Simulation summary

At the EAM (force field) level, monoclinic MoW7 (space group C2/m) (ε_biax = +0.5% in the (001) plane) shows a strain-induced change in total energy of 1.354 meV/atom and an average in-plane stress (tensile positive) of 2.720 GPa. At the SevenNet-l3i5 (machine-learned potential) level, cubic OsMoTa2 (space group Fm-3m) (ε_biax = -1.5% in the (001) plane) shows a strain-induced change in total energy of 3.654 meV/atom and an average in-plane stress (tensile positive) of -2.341 GPa. According to PET-MAD-S 1.6+D3(BJ) (machine-learned potential), hexagonal SnSrNa2O4 (space group P-6m2) (+1.6% [0001] uniaxial strain, lateral dimensions fixed) has a strain-induced change in total energy of 2.007 meV/atom and a longitudinal stress in uniaxial tension (+) or compression (−) of 2.410 GPa. According to PBE+D3(BJ), trigonal MoSSe (space group P-3m1) (ε_biax = -1.5% in the (0001) plane) has a strain-induced change in total energy of 6.973 meV/atom and an average in-plane stress (tensile positive) of -3.961 GPa. According to MACE-MPA-0 (machine-learned potential), tetragonal TiZrN2 (space group P4/mmm) (ε_biax = +2.25% in the (100) plane) has a strain-induced change in total energy of 15.16 meV/atom and an average in-plane stress (tensile positive) of 9.604 GPa. At the MACE-MPA-0 (machine-learned potential) level, trigonal Zn8S7Te (space group P3m1) (-1.2% uniaxial deformation along [11-20]) shows a strain-induced change in total energy of 0.711 meV/atom and a longitudinal stress in uniaxial tension (+) or compression (−) of -0.905 GPa. At the PBEsol level, rhombohedral Ga2InScO6 (space group R3) (ε_biax = +2.25% in the (0001) plane) shows a strain-induced change in total energy of 12.43 meV/atom and an average in-plane stress (tensile positive) of 8.303 GPa. At the GFN1-xTB (tight binding) level, wurtzite CuCl (ε_biax = +3% in the (0001) plane) shows a strain-induced change in total energy of 8.586 meV/atom and an average in-plane stress (tensile positive) of 2.190 GPa.